Calculated properties

DFT (LDA) run on Al3 Fe8 (space group R3̄m), FM finished: density of states within about 0.4 eV of the Fermi energy = 0.946 states/eV per atom, spin polarization around the Fermi energy = -17.47 %, largest single-site spin moment (m_max) = 2.305 μB
PET-OMat-S (machine-learned potential) run on Ag1 Co4 W3 (space group P3m1) finished: second-order elastic constant C11 = 230.8 GPa, second-order elastic constant C12 = 234.6 GPa, second-order elastic constant C13 = 115.3 GPa, second-order elastic constant C33 = 307.9 GPa, second-order elastic constant C44 = 20.69 GPa